Calculated properties

According to PBEsol, Ba2PdCuSb2 in P-6m2 has a DOS within ~0.2 eV of EF of 0.369 states/eV per atom, a modulus of rigidity (Hill average) of 27.64 GPa, a VRH-averaged elastic modulus E of 70.90 GPa, a second-order elastic constant C11 of 108.0 GPa, a second-order elastic constant C12 of 55.97 GPa and a second-order elastic constant C13 of 27.19 GPa. At the r²SCAN level, Li2InGaS4 in I-4, No. 82 shows an enthalpy of formation of -1.18 eV per atom. At the r²SCAN+rVV10 level, Ge6SSeTe4 in P3m1, No. 156 shows a mean atomic volume of 25.3 Å³ per atom. According to SevenNet-l3i5+D3(BJ) (machine-learned potential), CsRb2KS2 in P-4m2 has a second-order elastic constant C44 of 4.16 GPa, an ω_max(Γ) of the simulation cell of 171.1 cm⁻¹, a mixing enthalpy with respect to P-4m2 Rb3KS2 and P-4m2 Cs3KS2 of 0.403 meV/atom, a ν_VRH of 0.344, a polycrystalline longitudinal sound velocity of 2.937 km/s and an isotropic aggregate VS of 1.434 km/s. According to PBEsol, Pb7HgTe8 in Pmmm, No. 47 has a frequency of the lowest Γ-point optical mode (negative values denote imaginary frequencies) of -31.44 cm⁻¹. At the r²SCAN-L level, Cu3ScAl2O6 in C2/m, No. 12 (remark: doubtful) shows a mh* (harmonic average over directions) of 3.420 m₀. At the rSCAN level, CsLiTe in P4/nmm, No. 129 shows an enthalpy of formation of -1.22 eV per atom. According to r²SCAN, NbPt in Amm2, No. 38 (+1% [001] uniaxial strain) has a length of lattice vector a of 4.657 Å, a lattice constant b of 8.304 Å, a length of lattice vector c of 5.168 Å, a calculated density of 14.36 g/cm³, an average nearest-neighbor distance of 2.718 Å and a min. Nb–1NN distance of 2.686 Å.